First-principles data

At the the study of a defect (r2SCAN, against HSE06's band edges) level, Be_i in Hf7SiO16 in No. 1 shows a defect's formation energy in mid-gap, under the growth that favours it of -0.68 eV and an interstitial's formation energy in mid-gap, from its element of -1.98 eV. At the r2SCAN+rVV10 level, Sc3AsTe2 (10-1) in No. 12 shows a work function of 3.5 eV. According to r²SCAN, Fe5Al2Ge in No. 139 has a volume of 13 Å³ per atom. At the r²SCAN level, Y2CdGe2 in P4/mbm shows a mean energy of a set of vacancies of 1.58 eV. At the PBEsol level, Co4Ni3 in P63/m shows a mean energy of a set of vacancies of 1.91 eV. At the r²SCAN level, LaNi9Si2 in No. 141 shows an energy of formation of -0.4 eV per atom. At the r²SCAN level, the (104) surface of PrPd2Si2 in I4/mmm shows a surface energy of 1.4 J/m². According to HSE06, calcite-type scandium borate has a least vertical distance from the electrons' band to the next, near its edge, in HSE06, up to 5 eV of 0.32 eV. At the r2SCAN+rVV10 level, U(C2O4)2·2H2O in No. 15 shows a bulk modulus of 39 GPa. At the r2SCAN+U level, Sr8Y3Cu8RhNb4O32 in No. 1 shows an energy of formation of -2.5 eV per atom. According to r²SCAN, the (001) surface of Fe4Pd in Fmmm has a surface energy of 1.8 J/m². According to r2SCAN for the defects, against the other code's G0W0 band edges, cubic strontium titanate in No. 221 has a p-type doping limit above G0W0's valence-band top of 1.19 eV.